Computed values

* aluminum nitride, substitutional Ti impurity at the Al site (Ti$_\text{Al}$), net charge: -1, number of unpaired electrons: 2: PBEsol (partly with r2SCAN force constants) + T-matrix (remark: not checked against measurements; the defect's scattering is probably a little low; a charged defect's resonance can depend on the cell's size; leaves out scattering by the defect's spin or reorientation) lowest resonant phonon-scattering frequency (sharp or broad, from the scattering phase shifts) 4.2 THz
* carbon (Fd-3m, no. 227), substitutional Hf dopant (Hf$_\text{C}$), uncharged: HSE06 (partly with r2SCAN force constants) + T-matrix (remark: not checked against measurements; from a small supercell, whose images affect the defect strongly) lowest resonant phonon-scattering frequency (sharp or broad, from the scattering phase shifts) 3.8 THz
* indium(III) phosphide, substitutional Co impurity at the In site (Co$_\text{In}$), net charge: -1, number of unpaired electrons: 3: PBEsol (partly with r2SCAN force constants) + T-matrix (remark: not checked against measurements; the defect's scattering is probably a little low; a charged defect's resonance can depend on the cell's size; leaves out scattering by the defect's spin or reorientation) lowest resonant phonon-scattering frequency (sharp or broad, from the scattering phase shifts) 2.8 THz
* gallium(III) nitride, substitutional F impurity at the N site (F$_\text{N}$), in the q = +2 charge state: PBEsol (partly with r2SCAN force constants) + T-matrix (remark: not checked against measurements; the defect's scattering is probably a little low; a charged defect's resonance can depend on the cell's size) lowest resonant phonon-scattering frequency (sharp or broad, from the scattering phase shifts) 3.2 THz
* 3C-SiC (F-43m), O on C's site, charge +1, 1 unpaired electron: PBEsol (partly with r2SCAN force constants) + T-matrix (remark: not checked against measurements; the defect's scattering is probably a little low; a charged defect's resonance can depend on the cell's size; leaves out scattering by the defect's spin or reorientation) lowest resonant phonon-scattering frequency (sharp or broad, from the scattering phase shifts) 5.6 THz
* β-gallia, substitutional Si impurity at the O site (Si$_\text{O}$), 3-fold O site (2 tetrahedral Ga neighbors), q = 0, off-site Si configuration: HSE06 (partly with r2SCAN force constants) + T-matrix (remark: not checked against measurements) lowest resonant phonon-scattering frequency (sharp or broad, from the scattering phase shifts) 3.0 THz
* beta-silicon nitride, substitutional As impurity at the Si site (As$_\text{Si}$), relaxed off-site As, interstitial–vacancy-like configuration, defect charge -1: r2SCAN + T-matrix (remark: not checked against measurements; the defect's scattering is probably a little low; a charged defect's resonance can depend on the cell's size; this method makes the pure crystal's conductivity far too high) lowest resonant phonon-scattering frequency (sharp or broad, from the scattering phase shifts) 4.3 THz
* ZnInGaO4 (R3m), V on Ga's site, ordered model, charge +2: HSE06 (partly with r2SCAN force constants) + T-matrix (remark: not checked against measurements; the defect's scattering is probably a little low; a charged defect's resonance can depend on the cell's size; the real, disordered material conducts heat much less well) lowest resonant phonon-scattering frequency (sharp or broad, from the scattering phase shifts) 4.9 THz
* cubic BAs (F-43m), interstitial Ta, charge +1: PBEsol (partly with r2SCAN force constants) + T-matrix (remark: not checked against measurements; from a small supercell, whose images affect the defect strongly) lowest resonant phonon-scattering frequency (sharp or broad, from the scattering phase shifts) 2.8 THz
* zinc-blende AlAs (F-43m), interstitial H, charge +1: PBEsol (partly with r2SCAN force constants) + T-matrix (remark: not checked against measurements; the defect's scattering is probably a little low; a charged defect's resonance can depend on the cell's size; rough, as an atom is too loosely held to be harmonic) lowest resonant phonon-scattering frequency (sharp or broad, from the scattering phase shifts) 0.62 THz
* α-aluminium oxide, substitutional Zr impurity at the Al site (Zr$_\text{Al}$), neutral charge state with 1 unpaired electron: PBEsol (partly with r2SCAN force constants) + T-matrix (remark: not checked against measurements; leaves out scattering by the defect's spin or reorientation; sensitive to a small gap between the defect's levels) lowest resonant phonon-scattering frequency (sharp or broad, from the scattering phase shifts) 4.0 THz
* zinc(II) oxide, C interstitial (C$_\text{i}$), defect charge +1, spin magnetic moment 1 μ$_B$: HSE06 (partly with r2SCAN force constants) + T-matrix (remark: not checked against measurements; the defect's scattering is probably a little low; a charged defect's resonance can depend on the cell's size; leaves out scattering by the defect's spin or reorientation; from a small supercell, whose images affect the defect strongly; rough, as an atom is too loosely held to be harmonic) lowest resonant phonon-scattering frequency (sharp or broad, from the scattering phase shifts) 2.2 THz
* wurtzite beryllia, substitutional In impurity at the Be site (In$_\text{Be}$), in the q = -1 charge state: HSE06 (partly with r2SCAN force constants) + T-matrix (remark: not checked against measurements; the defect's scattering is probably a little low; a charged defect's resonance can depend on the cell's size; from a small supercell, whose images affect the defect strongly) lowest resonant phonon-scattering frequency (sharp or broad, from the scattering phase shifts) 3.3 THz
* zinc-blende GaP (F-43m), interstitial B, charge +1: HSE06 (partly with r2SCAN force constants) + T-matrix (remark: not checked against measurements; the defect's scattering is probably a little low; a charged defect's resonance can depend on the cell's size; from a small supercell, whose images affect the defect strongly) lowest resonant phonon-scattering frequency (sharp or broad, from the scattering phase shifts) 1.6 THz
* magnesia, substitutional Cr impurity at the Mg site (Cr$_\text{Mg}$), charge-neutral, N↑ − N↓ = 4: r2SCAN + T-matrix (remark: not checked against measurements; leaves out scattering by the defect's spin or reorientation) lowest resonant phonon-scattering frequency (sharp or broad, from the scattering phase shifts) 2.0 THz
* gallium(III) arsenide, Mg interstitial (Mg$_\text{i}$), in the q = +2 charge state: r2SCAN + T-matrix (remark: not checked against measurements; the defect's scattering is probably a little low; a charged defect's resonance can depend on the cell's size) lowest resonant phonon-scattering frequency (sharp or broad, from the scattering phase shifts) 3.5 THz
* c-In<sub>2</sub>O<sub>3</sub>, Er at the In position, In site with C2 symmetry, charge state +2: HSE06 (partly with r2SCAN force constants) + T-matrix (remark: not checked against measurements; the defect's scattering is probably a little low; a charged defect's resonance can depend on the cell's size) lowest resonant phonon-scattering frequency (sharp or broad, from the scattering phase shifts) 4.0 THz
* AlSb (F-43m), Cl on Sb's site, neutral, Cl relaxed off the site, like an interstitial beside a vacancy: PBEsol (partly with r2SCAN force constants) + T-matrix (remark: not checked against measurements; rough, as a distortion around the defect is nearly unstable) lowest resonant phonon-scattering frequency (sharp or broad, from the scattering phase shifts) 2.8 THz
* silicon, substitutional N dopant (N$_\text{Si}$), uncharged, unpaired electrons: 1, N shifted off its ideal site: PBEsol (partly with r2SCAN force constants) + T-matrix (remark: not checked against measurements; leaves out scattering by the defect's spin or reorientation; from a small supercell, whose images affect the defect strongly; sensitive to a small gap between the defect's levels) lowest resonant phonon-scattering frequency (sharp or broad, from the scattering phase shifts) 3.4 THz
* zinc-blende GeSi, substitutional Zn impurity at the Si site (Zn$_\text{Si}$), ordered cell, defect charge -2: HSE06 (partly with r2SCAN force constants) + T-matrix (remark: not checked against measurements; the real, disordered material conducts heat much less well) lowest resonant phonon-scattering frequency (sharp or broad, from the scattering phase shifts) 2.4 THz
* rutile GeO2 (P42/mnm), Sb on Ge's site, charge +1: HSE06 (partly with r2SCAN force constants) + T-matrix (remark: not checked against measurements; the defect's scattering is probably a little low; a charged defect's resonance can depend on the cell's size) lowest resonant phonon-scattering frequency (sharp or broad, from the scattering phase shifts) 4.9 THz